According to r2SCAN, Sr2AcTaN4 (space group Pmn2_1) has a Bader partial charge averaged over Sr sites of 1.46 e, a Bader partial charge averaged over Ac sites of 2.00 e, a Bader partial charge averaged over Ta sites of 2.37 e and a Bader partial charge averaged over N sites of -1.82 e.

According to r2SCAN, LaCo2Sb2 (space group P4/nmm) has a J_s of 0.11 T and a spin polarization P at the Fermi energy of -11 %.

At the r2SCAN level, Ba3In11 (space group Immm) shows an imaginary dielectric function ε_2 (interband only) at 3 eV of 12 and an imaginary dielectric function ε_2 (interband only) at 5 eV of 3.7.

According to r²SCAN+U, SrCoIrO6 (space group P312) has a DOS at E_F of 0.25 per eV per atom.

According to r²SCAN+rVV10, TmAgTe2 (space group P-3m1) has an electron eff. mass (ab plane) of 0.38 mₑ and an electron effective mass along [001] of 1.9 mₑ.

At the r²SCAN+U level, Ca2FeAl2Si3O13 (space group P2_1/m) shows a distance between the nearest silicon and oxygen atoms of 1.58 Å, a distance between the nearest aluminum and oxygen atoms of 1.82 Å, a distance between the nearest iron and oxygen atoms of 1.92 Å and a distance between the nearest calcium and oxygen atoms of 2.22 Å.

At the r2SCAN level, CaMg3Cu (space group Cmmm) shows an average QTAIM atomic volume of Ca of 16.8 Å^3, an average QTAIM atomic volume of Mg of 17.7 Å^3 and an average QTAIM atomic volume of Cu of 45.1 Å^3.

According to r²SCAN+rVV10, La2SiO4I2 (space group P-1) has an elastic stiffness C11 of 78.3 GPa, an elastic stiffness C12 of 52.9 GPa, an elastic stiffness C13 of 10.9 GPa, an elastic stiffness C22 of 69.8 GPa, an elastic stiffness C23 of 13.4 GPa and an elastic stiffness C33 of 26.0 GPa.